First-principles data

1. α-cristobalite SiO2(101) with 4.9 F per nm², C atom (bonded to 3 H and Al; one of 2 alike) of intact adsorbed AlMe2Cl, coverage 0.61 per nm²: r²SCAN on r²SCAN+rVV10 geometries ground-state Bader charge of C -0.76 e, net Bader charge of the core-ionized carbon atom, core-hole charge included -1.38 e, increase in the adsorbate's Bader electron population with the core hole (an overestimate of the charge transfer) 0.04, CLS_max − CLS_min for C 1s over like atoms (initial state) 0.06 eV
2. indium gallium zinc oxide [#10], silicon–lithium defect pair (Si_Ga–Li_Zn), Ga and Zn ordered in rows, charge +1, spin 1/2, about C1 symmetry, nucleus: Ga with 5 O at 1.87 to 2.08 Å, 1.92 Å from the atom with the most spin: HSE06 ⁶⁹Ga quadrupolar coupling constant C_Q 13.7 MHz, EFG asymmetry parameter η 0.58, spin density integrated over the atom's Voronoi cell -0.011 electrons, net s-electron spin within the atom's projector augmented-wave sphere -0.005 electrons, N_p↑ − N_p↓ in the atom's PAW sphere -0.010 electrons
3. the Σ9 (114)[1-10] symmetric tilt grain boundary in CsCl-type IrAl: RPBE (remark: not checked against measurements) grain boundary energy 1.142 J/m2
4. dimer-reconstructed Si(100)-(2×1) surface with each dimer atom capped by one H, etch step (*Si)2(*SiH)SiF + H2O(g) → (*Si)2SiF(OH) + *SiH2 (H2O breaking the Si-Si dimer bond), surface unit cell of 1.18 nm²: r²SCAN+rVV10 length of the Si–O bond formed in the reaction, in the product geometry 1.64 Å, length of the Si–H bond formed in the reaction, in the product geometry 1.48 Å
5. intermetallic LuPdAl [#189], r2SCAN-relaxed structure: LAK + Boltzmann transport with a constant mean free path (remark: the same calculation in r2SCAN missed its lab check; so anisotropic that a polycrystal's value can lie far from the mean) apparent carrier conc. n_Hall at 295 K (from magnitude of avg. R_H) 11.4 ×10²² cm⁻³, Hall-effect mobility at 295 K per nm of carrier mean free path 0.454 cm2/V·s
6. PtSi [Pnma], (111) surface, outer planes as cut: Pt/Pt/Si/Pt at depths of 0.0/0.3/1.1/1.4 Å, axes: 5.7 × 3.6 × 6.0 Å: r²SCAN+rVV10//rev-vdW-DF2 (remark: not checked against measurements) vacuum work function 4.99 eV; vs experimental value: PtSi (Pnma): work function 5.4 eV (300 K)
7. lone strontium adatom on suspended monolayer graphene with a subnanometre pore of one missing C6 ring, its 6 rim atoms replaced by nitrogen: r²SCAN+rVV10 (remark: not checked against measurements; the atom falls into the opening, which then holds it; leaving the opening costs more) penetration barrier through the sheet from the landing site 0.00 eV
8. gas-phase dissociative ionization e⁻ + Ta(NEtMe) → Ta + NEtMe⁺ (rearranged) + 2 e⁻: PBE0-D3(BJ)//ωB97X-D3(BJ) (remark: not checked against measurements; an atom's spin-orbit lowering may be too small) thermochemical onset at 0 K 8.81 eV
9. the reaction C2H4* → 2 CH2* on Si/Ti-terminated C54-TiSi2(131) (axes a < b < c): harmonic transition-state theory on optB88-vdW//rev-vdW-DF2 (remark: the same calculation in rev-vdW-DF2 missed its lab check on barriers) decadic logarithm of the forward rate coefficient in s⁻¹ at 200 °C -0.4, decadic logarithm of the forward rate coefficient in s⁻¹ at 300 °C 2.0, decadic logarithm of the forward rate coefficient in s⁻¹ at 400 °C 3.8, common logarithm of the rate constant of the back reaction in s⁻¹ per site, at 300 °C and unit coverages -1.7, log10 of the reaction probability per incident gas molecule at 300 °C -4.3
10. In-Ga-Zn oxide (amorphous, 2:3:1 metal atomic ratio), O atom (bonded to 2 In and 1 Ga; 3.77 Å from the defect) at an O vacancy holding two H (charge 0; as two H on metals; the missing O was bonded to 2 In, 1 Ga and 1 Zn; nearest metals In at 1.8 Å, Ga at 2.1 Å, Zn at 2.4 Å, In at 2.4 Å and In at 3.4 Å): LAK on r²SCAN geometries (remark: such values missed their lab check; a learned potential made the glass) C_Q(¹⁷O) 5.04 MHz
11. gas-phase dissociation GaMe(NHMe) → GaMe + NHMe: r²SCAN-D4//ωB97X-D3(BJ) (remark: not checked against measurements) bond dissociation energy D_0 1.85 eV
12. the reaction NH2* + O* → NH* + OH* on Si-terminated tetragonal WSi2(112): harmonic transition-state theory on r²SCAN+rVV10//rev-vdW-DF2 (remark: the same calculation in rev-vdW-DF2 missed its lab check on barriers; the surface itself rearranges) log₁₀(k_1/s⁻¹), forward step, per site with θ = 1 for each adsorbed reactant, T = 200 °C -0.5, log₁₀(k_1/s⁻¹), forward step, per site with θ = 1 for each adsorbed reactant, T = 300 °C 1.6, log₁₀(k_1/s⁻¹), forward step, per site with θ = 1 for each adsorbed reactant, T = 400 °C 3.2
13. free-standing α-Al₂O₃(101̄0) slab (corundum, R3̄c) with 9 cation layers, Miller indices referred to a 4.8 × 4.8 × 13.0 Å cell, clean surface: r²SCAN+rVV10 (remark: not checked against measurements) CN_eff (cation layer 1 from the surface, two-face average) 3.8, CN_eff (cation layer 2 from the surface, two-face average) 5.0, CN_eff (cation layer 3 from the surface, two-face average) 5.5, CN_eff (cation layer 4 from the surface, two-face average) 5.7, CN_eff (cation layer 5 from the surface, two-face average) 5.9
14. the reaction Ru(dmbd)(CO)3* + O* → Ru(CH3C(CH)C(CH2)CH3)(CO)3* + OH* on Ru(0001) precovered with 5.0 O per nm², 1.59 nm² cell, dmbd: 2,3-dimethylbutadiene: harmonic transition-state theory on RPBE//rev-vdW-DF2 (remark: may be too fast, as any rise to the separated fragments isn't counted) log₁₀(k_1/s⁻¹), forward step, per site with θ = 1 for each adsorbed reactant, T = 200 °C -0.8, log₁₀(k_1/s⁻¹), forward step, per site with θ = 1 for each adsorbed reactant, T = 300 °C 1.7, log₁₀(k_1/s⁻¹), forward step, per site with θ = 1 for each adsorbed reactant, T = 400 °C 3.5
15. a-WO₃ with 4.1 OH/nm² (W native oxide model), reaction O-H* + SiMe2(NMe2)2 → O-SiMe2(NMe2)* + HNMe2 (with further changes of bonds; SiMe2(NMe2)2 = bis(dimethylamino)dimethylsilane), 1.46 nm² surface unit cell: rev-vdW-DF2//r²SCAN+rVV10 (remark: r2SCAN+rVV10 missed its lab check on barriers; a lower path may exist; one patch of a glass that a learned potential made; other bonds change too; the saddle may be that of another motion) energy of the transition state with respect to the separated reactants -1.15 eV, largest on-path barrier, referenced to a local minimum along the path 0.30 eV
16. fluorinated monoclinic HfO2(-111), with 18.3 F per nm², surface F atom (bonded to 2 Hf; 0.9 Å below the surface's top heavy atom; one of 9 alike): HSE06 ΔSCF on r²SCAN+rVV10 geometries (remark: its lab check passed, but had no case like this; the surface is metastable, as it has a lower form) vacuum-referenced F 1s core-level binding energy calibrated against one experimental peak 692.22 eV
17. clean tungsten (110) surface, C6H6 adsorbed, 1.13 nm² surface unit cell: optB88-vdW//r²SCAN+rVV10 (remark: not checked against measurements) adsorption energy for molecular (undissociated) adsorption, negative if favourable -2.24 eV
18. boron nitride [#216], vacancy–silicon defect pair (V_B–Si_B), charge -1, Cs symmetry, atom: the defect's Si, with 4 N as neighbours: PBEsol at r²SCAN's lattice Einstein wavenumber ν̃_E in the stiffest direction with the remaining atoms held fixed 745 cm-1
19. amorphous In-Ga-O with In:Ga = 1:5, Ga atom (bonded to 5 O; 3.88 Å from the defect) at interstitial H (charge -1; as H on metal; nearest metals Ga at 1.7 Å, In at 2.0 Å, Ga at 3.1 Å, Ga at 3.2 Å and Ga at 3.2 Å): LAK on r²SCAN geometries (remark: such values missed their lab check; a learned potential made the glass; usually not the lowest form at this charge; includes a lasting rearrangement of the glass) quadrupole interaction constant C_Q of the ⁷¹Ga nucleus 21.1 MHz
20. elementary step Ta(cyclo[CCHCHCHCH])(CO)₄* → Ta(CO)₄* + cyclo[CCHCHCHCH]* over Al₃Ta(110) with Al termination: rev-vdW-DF2 (remark: this method missed its lab check) forward barrier E_a,fwd, referenced to the adsorbed reactant 0.33 eV
21. 4H-SiC(0001), with one OH on each top Si atom, reaction O-H* + MoCl5 → O-MoCl4* + HCl, 0.98 nm² cell: r²SCAN+rVV10 (remark: this method missed its lab check on barriers; a higher saddle may lie on the way; on the hexagonally stacked one of this polytype's two terraces) transition-state energy relative to the adsorbed state 0.77 eV, energy of the transition state with respect to the separated reactants 0.28 eV
22. thermal ALD of Al3Sc on Al/Sc-terminated Al3Sc(111) from Sc(Me-amd)Cp2, then Al(C2H5)3, doses: 10 Pa for 2 s then 100 Pa for 10 s, with 5 s purges, Me-amd: N,N'-dimethylacetamidinate: a mean-field microkinetic model on r²SCAN+rVV10//rev-vdW-DF2 (worse than guessing on published processes) (remark: this model missed its lab check; the model has no sink for the precursor's carbon, so any that stays limits growth; no growth of Al3Sc, with solid ScN favoured; that may be false, as this functional puts deposition too far uphill) net Al GPC at 100 °C 0.00 atoms/nm², net Sc GPC at 100 °C 0.00 atoms/nm², net Al GPC at 200 °C 0.00 atoms/nm², net Sc GPC at 200 °C 0.00 atoms/nm²
23. CH₃NHCH on the (0001) surface of cobalt: r²SCAN+rVV10//rev-vdW-DF2 (remark: the same calculation in rev-vdW-DF2 missed its lab check) reaction energy to form it from the gases CH₄, NH₃ and H₂ 2.06 eV
24. bixbyite indium sesquioxide, hydrogen–fluorine defect pair (Hᵢ–Fᵢ), minimum-energy configuration at every charge state: HSE06 (remark: not checked against measurements) relaxation volume in charge state 0 10.0 Å³, lowest (most negative or least positive) strain derivative of the formation energy among defect orientations, (001) biaxial tension, q = 0 -130 meV/%, upper bound over defect orientations of the formation energy change per unit tensile biaxial strain in the (001) plane, defect charge 0 -96 meV/%, minimum ∂E_form/∂ε over orientations, uniaxial tension along [110] with lateral relaxation, charge state 0 -83 meV/%, maximum ∂E_form/∂ε over orientations, uniaxial tension along [110] with lateral relaxation, charge state 0 1 meV/%